a lone Co adatom on an Ta-doped Co(0001) surface (1/4 of top-layer sites substituted) was studied in RPBE (remark: the added element's arrangement is assumed), where its distance to the nearest Co atom (at the easiest hop's saddle) equals 2.17 Å, its height above the clean surface's outermost atom (at the easiest hop's saddle) equals 1.68 Å, its Bader charge (at the easiest hop's saddle) equals -0.06 e and its magnitude of its Hirshfeld spin moment (at the easiest hop's saddle) equals 1.84 μB.